First-principles data

The band of the O-H stretch of hydrogen-bonded OH bonded to Si (one mode per cell) at the reacting site after the step O-HfCl3* + iPrOH → O-HfCl2(OiPr)* + HCl (earlier: HfCl4 binds at O-H and loses Cl as HCl) on OH-terminated α-cristobalite SiO2(101) with 4.9 single Si-OH groups per nm² (1.6 nm² cell) was studied in rev-vdW-DF2 (remark: not checked against measurements; the product may have lower forms), where its absolute IR intensity A per cell (E-field perpendicular to the surface) equals 130 km/mol. The band of the bend of NH bonded to two Si (the highest in wavenumber of 3 such; one mode per cell) at the reacting site after the step N-H* + Si(nPr)Cl3 → N-Si(nPr)Cl2* + HCl on β-Si3N4(0001) with 6.0 NH2 and 6.0 NH per nm² (1.5 nm² cell) was studied in DFT-PBEsol (remark: not checked against measurements; the product may have lower forms), where its absolute IR intensity A per cell (E-field perpendicular to the surface) equals 91 km/mol. Within DFT-PBEsol, the band of the bend of SiH bonded to three Si (6 modes per cell) at the reacting site after the step Si-H* + Hf(OMe)4 → Si-Hf(OMe)3* + MeOH on H-terminated Si(100)-(2×1) (one H per dimer atom) (1.2 nm² cell) (remark: not checked against measurements; the product may have lower forms) is found to have an absolute IR intensity A per cell (E-field perpendicular to the surface) of 1.1 km/mol.